Calculated properties

a Si dangling bond (backed by two Si and one Ge) with added H near the interface of nitrided SiO2 on Si0.75Ge0.25(110) strained to Si, 1.0 Å into the Si0.75Ge0.25 from interface 2 / HISS (remark: one site in one model; a lower structure may be missing; the same calculation in HSE06 missed its lab check) / binding energy (positive if bound) relative to a free H atom (charge 0 before and after): 3.49 eV / binding energy (positive if bound) relative to a free H atom (Fermi level at the VBM of Si0.75Ge0.25): 3.49 eV / binding energy (positive if bound) relative to a free H atom (Fermi level at mid-gap of Si0.75Ge0.25): 3.49 eV / binding energy (positive if bound) relative to a free H atom (Fermi level at the CBM of Si0.75Ge0.25): 3.30 eV
defect complex of C_O and H near the interface of amorphous SiO₂ on amorphous InGaZnO₄, 1.2 Å from interface 1 on the amorphous SiO₂ side / HSE06 (remark: one site in one model; includes a wider rearrangement of the stack; an unsure charge correction; its depth differs with its charge; the passivant doesn't stay bonded at the defect; not checked against measurements) / binding energy (positive if bound) relative to a free H atom (Fermi level at the VBM of amorphous InGaZnO4): 4.67 eV
N on C's site with added H near the interface of nitrided SiO2 on the polar faces of 4H-SiC, 6.4 Å into the 4H-SiC from interface 1, the Si face, (0001), of 4H-SiC against nitrided SiO2 / HISS (remark: one site in one model; not checked against measurements) / binding energy (positive if bound) relative to a free H atom (Fermi level at mid-gap of 4H-SiC): 0.33 eV / binding energy (positive if bound) relative to a free H atom (Fermi level at the CBM of 4H-SiC): 2.17 eV
N on O's site with added H near the interface of amorphous Al2O3 on ZnO(11-20), 2.3 Å from interface 1 on the ZnO side / r²SCAN (remark: one site in one model; the passivant doesn't stay bonded at the defect; not checked against measurements) / binding energy (positive if bound) relative to a free H atom (charge +3 before and after): 3.53 eV / binding energy (positive if bound) relative to a free H atom (charge +1 before and after): 4.29 eV / binding energy (positive if bound) relative to a free H atom (Fermi level at the VBM of ZnO): 3.67 eV
defect complex of N_O and H near the interface of amorphous Al₂O₃ on amorphous InGaZn₄O₇, 6.4 Å from interface 1 on the amorphous InGaZn₄O₇ side / HSE06 (remark: one site in one model; includes a wider rearrangement of the stack; not checked against measurements) / binding energy (positive if bound) relative to a free H atom (charge +4 before and after): 3.65 eV / binding energy (positive if bound) relative to a free H atom (charge +3 before and after): 3.97 eV
defect complex of C_O and H near the interface of amorphous Al₂O₃ on amorphous InGaZnO₄, 2.8 Å from interface 1 on the amorphous InGaZnO₄ side / HSE06 (remark: one site in one model; includes a wider rearrangement of the stack; an unsure charge correction; its depth differs with its charge; not checked against measurements) / binding energy (positive if bound) relative to a free H atom (charge +4 before and after): 1.66 eV
defect complex of N_O and H near the interface of amorphous HfO₂ on amorphous In₃GaZn₂O₈, 2.6 Å from interface 1 on the amorphous In₃GaZn₂O₈ side / HSE06 (remark: one site in one model; not checked against measurements) / binding energy (positive if bound) relative to a free H atom (charge 0 before and after): 4.52 eV / binding energy (positive if bound) relative to a free H atom (Fermi level at the CBM of amorphous In3GaZn2O8): 3.54 eV
V_O + H near the interface of a-Al₂O₃ on a-In₃GaZn₂O₈, 1.3 Å from interface 1 on the amorphous Al₂O₃ side / HISS (remark: one site in one model; the defect moves or rebonds away from this site; a lower state of another sort isn't counted; a lower structure may be missing; the passivant doesn't stay bonded at the defect; includes a wider rearrangement of the stack; not checked against measurements) / binding energy (positive if bound) relative to a free H atom (Fermi level at the VBM of amorphous In3GaZn2O8): 6.06 eV / binding energy (positive if bound) relative to a free H atom (Fermi level at mid-gap of amorphous In3GaZn2O8): 4.47 eV / binding energy (positive if bound) relative to a free H atom (Fermi level at the CBM of amorphous In3GaZn2O8): 2.87 eV